WLa<sub>3</sub>N<sub>5</sub> (I4/mcm, tetragonal) by r2SCAN + SOC (remark: The undoped crystal's own electrons and holes change the coefficient by 10 μV/K or more up to 10¹⁸ per cm³ at 900 K, and the second set's often at heavier doping and lower temperature too. Those values hang on the gap, and on giving electrons and holes the same relaxation time. r2SCAN usually makes a gap too narrow. HSE06 gives these bands a gap of 1.57 eV) → S<sub>undoped</sub>(600 K) with DOS scattering 218 uV/K, S<sub>undoped</sub>(900 K) with DOS scattering 162 uV/K